First-principles data

Formula, Symmetry, Method, Remark, Average distance from the As site to its first coordination shell [angstrom]
monoclinic GaB5N3As3, Cm, r2SCAN, -, 2.204
C4H6As10, P21/c, r²SCAN+D3(BJ), -, 1.889
monoclinic C7H3F2As, P21/m, r²SCAN+D3(BJ), -, 1.658
BaCaMn4As4, Pm, PBEsol, not the ground state, 2.474